Simulation summary

DFT (r2SCAN) run on Al₃Sc [Pm3̄m], vacancy-mediated Cu diffusion, substituting for Al, as a complex with a vacant Al site finished: q_Bader(Cu) at the transition state = -0.99 e, magnetic moment of Cu at the transition state = 0.0 μ_B, relaxation volume at the saddle point = -0.9 Å^3, closest Cu-Al contact in the saddle-point configuration = 2.72 Å, closest Cu-Sc contact in the saddle-point configuration = 2.86 Å